{"formula": "Au_4 cluster on 1L-MoS2", "case": "most stable configuration found, no reaction with the surface", "xc": "HSE06+D3(BJ)//r2SCAN+rVV10", "remark": "the same calculation in r2SCAN+rVV10 missed its lab check", "binding energy per atom relative to isolated adatoms (positive = bound) [eV]": 1.20, "Eb/n relative to isolated gas-phase atoms (positive = bound) [eV]": 2.14, "dissociation energy into adsorbed 2-atom and 2-atom clusters [eV]": 1.13}
{"formula": "6-atom tungsten cluster supported on bare β-Mo2N(001)", "case": "most stable configuration found, no reaction with the surface", "xc": "r2SCAN+rVV10", "remark": "this method missed its lab check; rests on an intact structure that is metastable against reacting with the surface; the slab's magnetism may be an artefact", "binding energy per atom relative to isolated adatoms (positive = bound) [eV]": 1.13, "single-atom removal energy, referenced to an isolated adatom on the surface [eV]": 1.44, "energy per atom above the bulk-metal reference [eV]": 1.90, "Eb/n relative to isolated gas-phase atoms (positive = bound) [eV]": 6.45, "dissociation energy into adsorbed 4-atom and 2-atom clusters [eV]": 2.23, "dissociation energy into adsorbed 3-atom and 3-atom clusters [eV]": 2.62}
{"formula": "5-atom aluminum cluster supported on bare β-Si3N4(0001)", "case": "most stable configuration found, no reaction with the surface", "xc": "DFT-PBEsol", "remark": "the same calculation in r2SCAN+rVV10 missed its lab check; the surface is metastable, as it has a lower form", "binding energy per atom relative to isolated adatoms (positive = bound) [eV]": -0.38, "energy per atom above the bulk-metal reference [eV]": -0.69, "Eb/n relative to isolated gas-phase atoms (positive = bound) [eV]": 4.50, "dissociation energy into adsorbed 3-atom and 2-atom clusters [eV]": -0.31}
{"formula": "a 3-atom Ag cluster on bare TiN(111), ending in Ti", "case": "lowest form found, unreacted with the surface", "xc": "r2SCAN+rVV10", "remark": "this method missed its lab check; the program warned about an electronic state; the slab's magnetism may be an artefact", "binding energy per atom relative to isolated adatoms (positive = bound) [eV]": 0.15, "single-atom removal energy, referenced to an isolated adatom on the surface [eV]": 0.28, "energy per atom above the bulk-metal reference [eV]": -0.20, "Eb/n relative to isolated gas-phase atoms (positive = bound) [eV]": 3.37}
{"formula": "a 3-atom Au cluster on bare Si(100), with buckled dimers (p(2×2))", "case": "lowest form found, unreacted with the surface", "xc": "DFT-PBEsol", "remark": "the same calculation in r2SCAN+rVV10 missed its lab check; may include a change of the surface itself; rests on an intact structure that is metastable against reacting with the surface", "binding energy per atom relative to isolated adatoms (positive = bound) [eV]": 0.01, "single-atom removal energy, referenced to an isolated adatom on the surface [eV]": -0.08, "energy per atom above the bulk-metal reference [eV]": 0.13, "Eb/n relative to isolated gas-phase atoms (positive = bound) [eV]": 3.60}
{"formula": "2-atom In cluster on Ru(0001), with a full layer of H in fcc hollows", "case": "most stable configuration found, no reaction with the surface", "xc": "DFT-PBEsol", "remark": "the same calculation in r2SCAN+rVV10 missed its lab check", "binding energy per atom relative to isolated adatoms (positive = bound) [eV]": 0.04, "single-atom removal energy, referenced to an isolated adatom on the surface [eV]": 0.07, "Eb/n relative to isolated gas-phase atoms (positive = bound) [eV]": 2.59}
{"formula": "MgO(100)-supported Pt_4 cluster (bare support)", "case": "most stable configuration found, no reaction with the surface", "xc": "r2SCAN+rVV10", "remark": "this method missed its lab check", "binding energy per atom relative to isolated adatoms (positive = bound) [eV]": 1.23, "single-atom removal energy, referenced to an isolated adatom on the surface [eV]": 1.92, "energy per atom above the bulk-metal reference [eV]": 2.16, "Eb/n relative to isolated gas-phase atoms (positive = bound) [eV]": 3.94, "dissociation energy into adsorbed 2-atom and 2-atom clusters [eV]": 3.22}
{"formula": "a 5-atom Ag cluster on Ti(0001)", "case": "lowest form found, unreacted with the surface", "xc": "r2SCAN+rVV10", "remark": "this method missed its lab check; the slab's magnetism may be an artefact", "binding energy per atom relative to isolated adatoms (positive = bound) [eV]": 0.23, "energy per atom above the bulk-metal reference [eV]": -0.07, "Eb/n relative to isolated gas-phase atoms (positive = bound) [eV]": 3.24, "dissociation energy into adsorbed 3-atom and 2-atom clusters [eV]": 0.37}
{"formula": "cluster of 2 Ir atoms on Ag(111)", "case": "most stable configuration found, no reaction with the surface", "xc": "r2SCAN+rVV10", "remark": "this method missed its lab check", "binding energy per atom relative to isolated adatoms (positive = bound) [eV]": 1.04, "single-atom removal energy, referenced to an isolated adatom on the surface [eV]": 2.08, "energy per atom above the bulk-metal reference [eV]": 3.25, "Eb/n relative to isolated gas-phase atoms (positive = bound) [eV]": 4.33}
{"formula": "cluster of 2 Au atoms on Pt(111)", "case": "most stable configuration found, no reaction with the surface", "xc": "RPBE", "remark": "the same calculation in r2SCAN+rVV10 missed its lab check", "binding energy per atom relative to isolated adatoms (positive = bound) [eV]": 0.03, "single-atom removal energy, referenced to an isolated adatom on the surface [eV]": 0.06, "energy per atom above the bulk-metal reference [eV]": 0.11, "Eb/n relative to isolated gas-phase atoms (positive = bound) [eV]": 2.34}
{"formula": "a 2-atom Sn cluster on bare α-Al2O3(0001)", "case": "lowest form found, unreacted with the surface", "xc": "rev-vdW-DF2", "remark": "the same calculation in r2SCAN+rVV10 missed its lab check", "binding energy per atom relative to isolated adatoms (positive = bound) [eV]": 0.48, "single-atom removal energy, referenced to an isolated adatom on the surface [eV]": 0.97}
{"formula": "a 4-atom W cluster on monolayer WS2", "case": "lowest form found, unreacted with the surface", "xc": "DFT-PBEsol", "remark": "the same calculation in r2SCAN+rVV10 missed its lab check; rests on an intact structure that is metastable against reacting with the surface", "binding energy per atom relative to isolated adatoms (positive = bound) [eV]": 3.52, "single-atom removal energy, referenced to an isolated adatom on the surface [eV]": 5.73, "energy per atom above the bulk-metal reference [eV]": 3.75, "Eb/n relative to isolated gas-phase atoms (positive = bound) [eV]": 5.39}
{"formula": "a 2-atom Ru cluster on bare tetragonal W2N(001), of the β-Mo2N type", "case": "lowest form found, unreacted with the surface", "xc": "RPBE", "remark": "the same calculation in r2SCAN+rVV10 missed its lab check; rests on an intact structure that is metastable against reacting with the surface; the surface is metastable, as it has a lower form", "binding energy per atom relative to isolated adatoms (positive = bound) [eV]": -0.31, "single-atom removal energy, referenced to an isolated adatom on the surface [eV]": -0.62, "energy per atom above the bulk-metal reference [eV]": 1.17, "Eb/n relative to isolated gas-phase atoms (positive = bound) [eV]": 4.80}
{"formula": "Ni_6 cluster on 1L-WSe2", "case": "most stable configuration found, no reaction with the surface", "xc": "DFT-PBEsol", "remark": "the same calculation in r2SCAN+rVV10 missed its lab check", "binding energy per atom relative to isolated adatoms (positive = bound) [eV]": 0.17, "energy per atom above the bulk-metal reference [eV]": 1.90, "Eb/n relative to isolated gas-phase atoms (positive = bound) [eV]": 3.56}
{"formula": "cluster of 4 Ni atoms on Al(111)", "case": "most stable configuration found, no reaction with the surface", "xc": "RPBE", "remark": "the same calculation in r2SCAN+rVV10 missed its lab check; a larger cell may hold a lower, longer shape; rests on an intact structure that is metastable against reacting with the surface", "binding energy per atom relative to isolated adatoms (positive = bound) [eV]": 0.27, "single-atom removal energy, referenced to an isolated adatom on the surface [eV]": 0.25, "energy per atom above the bulk-metal reference [eV]": 0.21, "Eb/n relative to isolated gas-phase atoms (positive = bound) [eV]": 3.93, "dissociation energy into adsorbed 2-atom and 2-atom clusters [eV]": 0.46}
{"formula": "NiAl(110)-supported Ru_5 cluster (bare support)", "case": "most stable configuration found, no reaction with the surface", "xc": "RPBE", "remark": "the same calculation in r2SCAN+rVV10 missed its lab check", "binding energy per atom relative to isolated adatoms (positive = bound) [eV]": 0.78, "single-atom removal energy, referenced to an isolated adatom on the surface [eV]": 0.94, "energy per atom above the bulk-metal reference [eV]": 1.30, "Eb/n relative to isolated gas-phase atoms (positive = bound) [eV]": 4.68, "dissociation energy into adsorbed 3-atom and 2-atom clusters [eV]": 2.01}